Calculated properties

## SrCuTiSe₃ (No. 63)
r2SCAN meta-GGA results
local magnetic moment on Ti: 0.90 μB

## WNi₉Sb₂ (No. 123)
r2SCAN meta-GGA results
local magnetic moment on W: 0.14 μB

## TlPuV₂O₈ (No. 12)
r2SCAN+U results
local magnetic moment on Pu: 2.75 μB

## CdCrSnS₄ (No. 74)
r2SCAN meta-GGA results
local magnetic moment on Cr: 2.63 μB
local magnetic moment on Sn: -0.10 μB

## Hf₂ZrCo₉ (No. 166)
r2SCAN meta-GGA results
local magnetic moment on Hf: -0.32 μB
local magnetic moment on Zr: -0.38 μB

## LiCaWF₈ (No. 82)
r2SCAN+U results
local magnetic moment on W: 0.50 μB

## CuZn₂F₆ (No. 58)
r2SCAN+U results
local magnetic moment on Cu: 0.81 μB

## Y₃Al₃Cr₂O₁₂ (No. 230)
r2SCAN+U results
local magnetic moment on Cr: 2.47 μB

## K₄U₃PuS₈ (No. 166)
r2SCAN+rVV10 results
local magnetic moment on U: 2.48 μB
local magnetic moment on Pu: 4.91 μB

## Tl2PbPaBr8 (P2/m)
r2SCAN+rVV10 results
local magnetic moment on Pa: 0.96 μB

## Ag2Mn3S6 (C2/m)
r2SCAN meta-GGA results
local magnetic moment on Ag: -0.06 μB

## Ca₆Sn₂P (No. 189)
r2SCAN meta-GGA results
local magnetic moment on Sn: -0.07 μB

## CrSb3(PO4)6 (R3)
r2SCAN+U results
local magnetic moment on Cr: 2.43 μB

## Cs2InCmI6 (Fm-3m)
r2SCAN+rVV10 results
Cm magnetic moment: 6.80 μB

## Ba2CuPoO6 (Fm-3m)
r2SCAN meta-GGA results
local magnetic moment on Cu: 0.75 μB
local magnetic moment on O: 0.06 μB

## Ce₂YN₃ (No. 71)
r2SCAN meta-GGA results
local magnetic moment on Ce: 0.57 μB

## NiRh4Zn (C2/m)
r2SCAN meta-GGA results
local magnetic moment on Ni: 0.66 μB

## Ca₂GdMoO₆ (No. 14)
r2SCAN+U results
local magnetic moment on Gd: 6.84 μB
local magnetic moment on Mo: 0.54 μB

## MoMnIrGe (No. 216)
r2SCAN meta-GGA results
local magnetic moment on Mo: -0.98 μB
local magnetic moment on Mn: 3.21 μB
local magnetic moment on Ir: 0.04 μB

## Sc₅Ge₂As (No. 140)
r2SCAN meta-GGA results
local magnetic moment on Ge: -0.03 μB
local magnetic moment on As: -0.05 μB

## Fe₃Pd (No. 123)
r2SCAN meta-GGA results
local magnetic moment on Pd: 0.41 μB

## Sc2Ru3Ga (R-3m)
r2SCAN meta-GGA results
local magnetic moment on Sc: -0.20 μB
local magnetic moment on Ru: 0.83 μB

## Co3Rh2 (I4/mmm)
r2SCAN meta-GGA results
local magnetic moment on Rh: 1.00 μB

## Ag4Cu2F9 (C2/c)
r2SCAN+U results
local magnetic moment on Cu: 0.78 μB

## MnRu₃ (No. 194)
r2SCAN meta-GGA results
local magnetic moment on Mn: 3.27 μB
local magnetic moment on Ru: -0.70 μB

## NpSnBr₆ (No. 163)
r2SCAN+U results
local magnetic moment on Np: 3.01 μB
local magnetic moment on Br: -0.03 μB

## Sc3AgN (P4/mbm)
r2SCAN meta-GGA results
local magnetic moment on Ag: 0.06 μB

## Ca2Ni3PtGe4 (P-4m2)
r2SCAN meta-GGA results
local magnetic moment on Pt: 0.10 μB

## NpPu2F8 (C2/m)
r2SCAN meta-GGA results
local magnetic moment on Np: 3.52 μB
local magnetic moment on Pu: 4.84 μB

## CoNi2Ir3 (C2/m)
r2SCAN meta-GGA results
local magnetic moment on Co: 2.12 μB
local magnetic moment on Ni: 0.82 μB

## NaVBr₄ (No. 2)
r2SCAN+U+rVV10 results
local magnetic moment on V: 1.88 μB

## Li₃LaU₂Se₆ (No. 12)
r2SCAN meta-GGA results
local magnetic moment on La: 0.06 μB
local magnetic moment on U: 2.64 μB